Calculated properties

Within r2SCAN+rVV10, Pd_6 supported on CH₃-passivated Si(111), every top-layer Si atom capped by a single CH₃ (most stable configuration found, no reaction with the surface) (remark: this method missed its lab check; may include a change of the surface itself; an atom lies within the surface; includes the cost of raising sunken adatoms to the surface; includes a change of depth between the clusters; rests on an intact structure that is metastable against reacting with the surface) is found to have an energy to detach one atom as an isolated adatom of -7.15 eV.
SiO₂(101)-supported Zn_4 (α-cristobalite phase, 2.4 –OSiMe3 and 2.4 –OH per nm² of surface) (most stable configuration found, no reaction with the surface) was studied in r2SCAN+rVV10 (remark: this method missed its lab check; an atom lies within the surface; may include a change of the surface itself; includes the cost of raising sunken adatoms to the surface), where its energy to detach one atom as an isolated adatom equals 0.58 eV.
a 5-atom Bi cluster on bare ZrN(100) (lowest form found, unreacted with the surface) was studied in r2SCAN+rVV10 (remark: this method missed its lab check; the program warned about an electronic state; the flat form isn't level), where its energy to detach one atom as an isolated adatom equals -0.20 eV.
Nb3 cluster adsorbed on clean GaN(101̄0) (most stable configuration found, no reaction with the surface) was studied in PBEsol (remark: the same calculation in r2SCAN+rVV10 missed its lab check; the intact adatom is only metastable; rests on an intact structure that is metastable against reacting with the surface; the flat form isn't level), where its energy to detach one atom as an isolated adatom equals 1.12 eV.
Within rev-vdW-DF2, Fe5 cluster on freestanding monolayer MoS₂ with one in 16 top S atoms missing (most stable configuration found, no reaction with the surface) (remark: the same calculation in r2SCAN+rVV10 missed its lab check; each separated part has a vacancy of its own; rests on an intact structure that is metastable against reacting with the surface) is found to have an energy to detach one atom as an isolated adatom of -0.14 eV and an energy to split into adsorbed clusters of 3 and 2 atoms of 0.46 eV.
Ta_3 cluster on β-Si₃N₄(101̄0) with 4.5 NH₂ and 4.5 NH groups per nm² (most stable configuration found, no reaction with the surface) was studied in rev-vdW-DF2 (remark: the same calculation in r2SCAN+rVV10 missed its lab check; may include a change of the surface itself; rests on an intact structure that is metastable against reacting with the surface; the flat form isn't level), where its energy to detach one atom as an isolated adatom equals 4.88 eV.